Formula  Symmetry  Case  Theory  Result
bcc iron  -  -2.4% uniaxial strain along [111], other dimensions held  PET-OMat-S (machine-learned potential)  energy relative to the unstrained cell 5.663 meV/atom; uniaxial stress, positive in tension -6.901 GPa
NiCuAl  Imma, #74  at 4.5 GPa  DFT (LDA)  volume 11.6 Å³ per atom
TaTi2SiC4  P3m1, #156  -3% biaxial strain in the (10-10) plane  hybrid DFT (HSE06)  volume 12.2 Å³ per atom
FeMo4CoAl6  Amm2, #38  -  DFT (PBEsol)  density of states within about 0.4 eV of the Fermi level 0.851 states/eV per atom